Calculations on the aqueous reaction Cl2 + Ga(OH)2(PH2)(H2O) → PH2Cl + GaCl(OH)2(H2O) (undissociated molecules at 1 mol/L in pure water, no explicit solvent) with LC-ωPBE-D3(BJ)/SMD//B3LYP-D4 (remark: checked against only a few measurements) yield a ΔG<sub>rxn</sub> at 25 °C of -271.1 kJ mol⁻¹. With ωB97M-V/SMD//B3LYP-D4, we obtain for the aqueous reaction H2O + Si(OH)2(NHSiH3)(OP(O)(OH)2) → SiH3(NH2) + Si(OH)3(OP(O)(OH)2) (undissociated molecules at 1 mol/L in pure water, no explicit solvent) (remark: checked against only a few measurements) a ΔG<sub>rxn</sub> at 25 °C of -34.3 kJ mol⁻¹ and an electronic reaction energy ΔE of -15.3 kJ mol⁻¹. With ωB97M-V/SMD//B3LYP-D4, we obtain for the aqueous reaction H3PO4 + H10N6OSi4 (SMILES O[Si]12N[SiH]3N[SiH](N[SiH](N3)N1)N2) → H13N6O5PSi4 (SMILES N[SiH]1N[SiH]2N[SiH](N1)N[Si](O)(OP(=O)(O)O)N2) (undissociated molecules at 1 mol/L in pure water, no explicit solvent) (remark: checked against only a few measurements) a ΔG<sub>rxn</sub> at 25 °C of -132.5 kJ mol⁻¹ and an electronic reaction energy ΔE of -189.3 kJ mol⁻¹. Calculations on H<sub>2</sub>SO<sub>4</sub>(aq) + Si(OH)<sub>2</sub>(OSiH<sub>3</sub>)<sub>2</sub>(aq) → Si(OH)<sub>2</sub>(OSiH<sub>3</sub>)(OS(O)<sub>2</sub>(OH))(aq) + SiH<sub>3</sub>(OH)(aq) (undissociated molecules at 1 mol/L in pure water, no explicit solvent) with DLPNO-CCSD(T)/CBS//B3LYP-D4 plus ωB97M-V/SMD solvation (remark: checked against only a few measurements) yield a ΔG<sub>rxn</sub> at 25 °C of 21.8 kJ mol⁻¹. Calculations on the reaction SiH<sub>2</sub>F<sub>2</sub> + H<sub>2</sub>O → SiHF<sub>2</sub>(OH) + H<sub>2</sub> in aqueous solution (undissociated molecules at 1 mol/L in pure water, no explicit solvent) with LC-ωPBE-D3(BJ)/SMD//B3LYP-D4 (remark: checked against only a few measurements) yield a ΔG<sub>rxn</sub> at 25 °C of -92.0 kJ mol⁻¹. With r2SCAN-D4/SMD//B3LYP-D4, we obtain for the reaction between H<sub>2</sub>O<sub>2</sub> and Ga(OH)<sub>2</sub>(OGa(OH)<sub>2</sub>(H<sub>2</sub>O))(H<sub>2</sub>O) in water yielding Ga(OH)<sub>2</sub>(OOH)(H<sub>2</sub>O) and Ga(OH)<sub>3</sub>(H<sub>2</sub>O) (undissociated molecules at 1 mol/L in pure water, no explicit solvent) (remark: checked against only a few measurements) a ΔG<sub>rxn</sub> at 25 °C of 52.2 kJ mol⁻¹. With DLPNO-CCSD(T)/CBS//B3LYP-D4 plus ωB97M-V/SMD solvation, we obtain for the aqueous reaction H2O + GeH2(OH)(SnH3) → GeH2(OH)2 + SnH4 (undissociated molecules at 1 mol/L in pure water, no explicit solvent) (remark: checked against only a few measurements) a ΔG<sub>rxn</sub> at 25 °C of -2.1 kJ mol⁻¹. With DLPNO-CCSD(T)/CBS//B3LYP-D4 plus ωB97M-V/SMD solvation, we obtain for the reaction CH<sub>3</sub>C(O)OOH + Si(SiH<sub>3</sub>)<sub>4</sub> → CH<sub>3</sub>COOH + Si(SiH<sub>3</sub>)<sub>3</sub>(OSiH<sub>3</sub>) in aqueous solution (undissociated molecules at 1 mol/L in pure water, no explicit solvent) (remark: checked against only a few measurements) a ΔG<sub>rxn</sub> at 25 °C of -472.4 kJ mol⁻¹. Calculations on the reaction HF + GeH(OH)<sub>2</sub>(SiH<sub>3</sub>) → GeHF(OH)<sub>2</sub> + SiH<sub>4</sub> in aqueous solution (undissociated molecules at 1 mol/L in pure water, no explicit solvent) with ωB97M-V/C-PCM//B3LYP-D4 (remark: checked against only a few measurements) yield a ΔG<sub>rxn</sub> at 25 °C of -67.5 kJ mol⁻¹. With r2SCAN-D4/SMD//B3LYP-D4, we obtain for the aqueous reaction H2O2 + GeH3(GeH3) → H2O + GeH3(OGeH3) (undissociated molecules at 1 mol/L in pure water, no explicit solvent) (remark: checked against only a few measurements) a ΔG<sub>rxn</sub> at 25 °C of -339.3 kJ mol⁻¹. With PBE0-D3(BJ)/SMD//B3LYP-D4, we obtain for the aqueous reaction HF + H6N2O2Si2 (SMILES O[Si]1(O)N[SiH2]N1) → SiF(OH)2(NHSiH2NH2) (undissociated molecules at 1 mol/L in pure water, no explicit solvent) (remark: checked against only a few measurements; the continuum hydrates HF too weakly) a ΔG<sub>rxn</sub> at 25 °C of -125.9 kJ mol⁻¹. With ωB97M-V/C-PCM//B3LYP-D4, we obtain for the aqueous reaction HF + SiF3(OAs(OH)2) → SiF4 + As(OH)3 (undissociated molecules at 1 mol/L in pure water, no explicit solvent) (remark: checked against only a few measurements) a ΔG<sub>rxn</sub> at 25 °C of -14.4 kJ mol⁻¹. Calculations on the aqueous reaction CH3C(O)OOH + H15FSi10 (SMILES F[SiH]1[SiH]2[SiH2][SiH]3[SiH2][SiH]([SiH2]2)[SiH2][SiH]1[SiH2]3) → CH3COOH + H15FOSi10 (SMILES F[SiH]1O[SiH]2[SiH2][SiH]3[SiH2][SiH]([SiH2]2)[SiH2][SiH]1[SiH2]3) (undissociated molecules at 1 mol/L in pure water, no explicit solvent) with LC-ωPBE-D3(BJ)/SMD//B3LYP-D4 (remark: checked against only a few measurements) yield a ΔG<sub>rxn</sub> at 25 °C of -493.2 kJ mol⁻¹. Calculations on the aqueous reaction H2O + Si2H6 → SiH3(OH) + SiH4 (undissociated molecules at 1 mol/L in pure water, no explicit solvent) with r2SCAN-D4/SMD//B3LYP-D4 (remark: checked against only a few measurements) yield a ΔG<sub>rxn</sub> at 25 °C of -75.6 kJ mol⁻¹. Calculations on the aqueous reaction H3PO4 + Ge(OH)3(NH2) → NH3 + P(O)(OH)2(OGe(OH)3) (undissociated molecules at 1 mol/L in pure water, no explicit solvent) with PBE0-D3(BJ)/SMD//B3LYP-D4 (remark: checked against only a few measurements) yield a ΔG<sub>rxn</sub> at 25 °C of -15.3 kJ mol⁻¹. Calculations on the aqueous-phase conversion of CH<sub>3</sub>COOH and Si(CH<sub>3</sub>)<sub>3</sub>(OSi(OH)<sub>3</sub>) to Si(CH<sub>3</sub>)<sub>3</sub>(OC(O)(CH<sub>3</sub>)) and Si(OH)<sub>4</sub> (undissociated molecules at 1 mol/L in pure water, no explicit solvent) with PBE0-D3(BJ)/SMD//B3LYP-D4 (remark: checked against only a few measurements) yield a ΔG<sub>rxn</sub> at 25 °C of 18.1 kJ mol⁻¹. With ωB97M-V/C-PCM//B3LYP-D4, we obtain for H<sub>3</sub>PO<sub>4</sub> + Si(OH)<sub>4</sub> → H<sub>2</sub>O + Si(OH)<sub>3</sub>(OP(O)(OH)<sub>2</sub>) in aqueous solution (undissociated molecules at 1 mol/L in pure water, no explicit solvent) (remark: checked against only a few measurements) a ΔG<sub>rxn</sub> at 25 °C of 5.6 kJ mol⁻¹. Calculations on the reaction Si(OH)<sub>3</sub>(NHBH<sub>2</sub>) + HF → BH<sub>2</sub>(NH<sub>2</sub>) + SiF(OH)<sub>3</sub> in aqueous solution (undissociated molecules at 1 mol/L in pure water, no explicit solvent) with r2SCAN-D4/SMD//B3LYP-D4 (remark: ωB97M-V favors borates' fluorination far too much, to judge by measurements; the continuum hydrates HF too weakly) yield a ΔG<sub>rxn</sub> at 25 °C of -96.7 kJ mol⁻¹. With r2SCAN-D4/SMD//B3LYP-D4, we obtain for the reaction NH<sub>3</sub> + Si(OH)<sub>2</sub>(GeH<sub>3</sub>)<sub>2</sub> → Si(OH)<sub>2</sub>(NH<sub>2</sub>)(GeH<sub>3</sub>) + GeH<sub>4</sub> in aqueous solution (undissociated molecules at 1 mol/L in pure water, no explicit solvent) (remark: checked against only a few measurements) a ΔG<sub>rxn</sub> at 25 °C of -61.6 kJ mol⁻¹. With LC-ωPBE-D3(BJ)/SMD//B3LYP-D4, we obtain for the conversion of HF + SiF<sub>3</sub>(OB(OH)<sub>2</sub>) to SiF<sub>4</sub> + B(OH)<sub>3</sub> in water (undissociated molecules at 1 mol/L in pure water, no explicit solvent) (remark: ωB97M-V favors borates' fluorination far too much, to judge by measurements; the continuum hydrates HF too weakly) a ΔG<sub>rxn</sub> at 25 °C of -24.7 kJ mol⁻¹. Calculations on Si(OH)(NH<sub>2</sub>)<sub>2</sub>(OSiH<sub>3</sub>)(aq) + H<sub>3</sub>PO<sub>4</sub>(aq) → Si(OH)(NH<sub>2</sub>)<sub>2</sub>(OP(O)(OH)<sub>2</sub>)(aq) + SiH<sub>3</sub>(OH)(aq) (undissociated molecules at 1 mol/L in pure water, no explicit solvent) with LC-ωPBE-D3(BJ)/SMD//B3LYP-D4 (remark: checked against only a few measurements) yield a ΔG<sub>rxn</sub> at 25 °C of -21.5 kJ mol⁻¹. Calculations on H<sub>3</sub>PO<sub>4</sub> + Hf(OH)<sub>3</sub>(OHfF(OH)<sub>2</sub>) → P(O)(OH)<sub>2</sub>(OHfF(OH)<sub>2</sub>) + Hf(OH)<sub>4</sub> (in aqueous solution) (undissociated molecules at 1 mol/L in pure water, no explicit solvent) with DLPNO-CCSD(T)/CBS//B3LYP-D4 plus ωB97M-V/SMD solvation (remark: checked against only a few measurements) yield a ΔG<sub>rxn</sub> at 25 °C of -8.9 kJ mol⁻¹. Calculations on the reaction H<sub>2</sub>O<sub>2</sub> + SiF(OH)<sub>2</sub>(SiH<sub>3</sub>) → H<sub>2</sub>O + SiF(OH)<sub>2</sub>(OSiH<sub>3</sub>) in aqueous solution (undissociated molecules at 1 mol/L in pure water, no explicit solvent) with PBE0-D3(BJ)/SMD//B3LYP-D4 (remark: checked against only a few measurements) yield a ΔG<sub>rxn</sub> at 25 °C of -519.2 kJ mol⁻¹. With DLPNO-CCSD(T)/CBS//B3LYP-D4 plus ωB97M-V/SMD solvation, we obtain for the reaction H<sub>2</sub>O + SiH(OH)(SiH<sub>3</sub>)(SnH<sub>3</sub>) → Si(OH)<sub>2</sub>(SiH<sub>3</sub>)(SnH<sub>3</sub>) + H<sub>2</sub> in aqueous solution (undissociated molecules at 1 mol/L in pure water, no explicit solvent) (remark: checked against only a few measurements) a ΔG<sub>rxn</sub> at 25 °C of -71.7 kJ mol⁻¹.